{"compound": "InAl₃As₄", "space_group": "P4̄3m", "system": "Fe on the Al site (Fe_Al), atomically ordered alloy", "method": "r2SCAN meta-GGA", "shortest Fe–As separation, defect charge 0 [Å]": 2.44, "distance of the Fe atom from the lattice site, charge 0 [Å]": 0.00, "shortest Fe–As separation, defect charge -1 [Å]": 2.45, "distance of the Fe atom from the lattice site, charge -1 [Å]": 0.00}